Computed values

[r²SCAN] antifluorite Li2S: computed bandgap energy = 3.87 eV
[r²SCAN] K2NiF4-type Rb2ZnF4 in I4/mmm, tetragonal: computed bandgap energy = 5.16 eV
[HSE06+D3] Al2CO in I-42d, tetragonal: computed bandgap energy = 2.80 eV
[r2SCAN+rVV10] rock-salt ScSe in Fm-3m: computed bandgap energy = 0.00 eV
[r2SCAN+rVV10] In3Te2Se2 in R-3m, rhombohedral: computed bandgap energy = 0.00 eV
[r²SCAN] calcium gallium nitride Ca3GaN3 in P6_3/m, hexagonal: computed bandgap energy = 1.30 eV
[r2SCAN+rVV10] NaCl-type ThN: computed bandgap energy = 0.00 eV
[r²SCAN] lead zirconium molybdenum sulfide PbZrMo2S6 in P6_3/mcm, hexagonal: computed bandgap energy = 0.66 eV
[r2SCAN+rVV10] LaPtPb intermetallic in P-62m, hexagonal: computed bandgap energy = 0.00 eV
[DD-r2SCANH with spin-orbit coupling] cesium beryllium titanium oxide Cs2BeTiO4 in F-43m, cubic: computed bandgap energy = 7.47 eV
[r2SCAN+rVV10] Ba11Te9Cl4 in R-3m: computed bandgap energy = 2.17 eV
[BEEF-vdW] CaLaPd6 in P4/mmm: computed bandgap energy = 0.00 eV
[DD-r2SCANH with spin-orbit coupling] Y2O2(SO4) in C2/c, monoclinic: computed bandgap energy = 8.49 eV
[HSE06] BaAsSe3 in P2_1/c, monoclinic: computed bandgap energy = 2.42 eV
[HSE06] rock salt MgS: computed bandgap energy = 3.82 eV
[PBE] barium iridium phosphide BaIrP in P2_13, cubic: computed bandgap energy = 0.00 eV